Computed values

ZnAuNi2 in C2/m by DFT-PBEsol => magnetic moment 0.1 μB/atom
CuIrTi4 in P4/mmm by r2SCAN+SOC => volume 15 Å³/atom
CuAl7 in P4/mmm by BEEF-vdW (remark: doubtful) => density of states within about 0.2 eV of the Fermi level 0.362 states/eV per atom
Ta2O5 in Pmmn, +1.6% biaxial strain in the (100) plane, other dimensions held by r2SCAN+rVV10 => energy relative to the unstrained cell 10.43 meV/atom, mean in-plane stress, positive in tension 7.179 GPa
Ga2In2S3Se in R3m, (0001) in-plane biaxial strain of +2% by r2SCAN+D3(BJ) => volume 25 Å³/atom
Be2Cd3STe4 in Imm2 by hybrid DFT (HSE06) => theoretical band gap 1.8 eV
Ga2In2LuN5 in Imm2 by DFT-PBEsol => lowest optical phonon at the zone centre (negative if imaginary) 70.23 cm⁻¹
NiAs-type SnIr by hybrid DFT (HSE06) => density of states within about 0.2 eV of the Fermi level 0.289 states/eV per atom, mean Fermi velocity 10.57 10⁵ m/s